Within r²SCAN, Mg$_{2}$CdO$_{3}$ (P$\bar{3}$m1, #164) is found to have a formation energy of -2.3 eV/atom.
Within vdW-DF-cx, K$_{4}$Pd$_{2}$PoSe$_{2}$S (Pmm2, #25) is found to have a formation energy of -0.8 eV/atom.
Within r²SCAN, Cu3Ge5P6 (I-43m) is found to have a formation energy of 0.0 eV/atom.
Within HSE, chalcopyrite CuAlSe2 (I-42d) is found to have a formation energy of -0.8 eV/atom.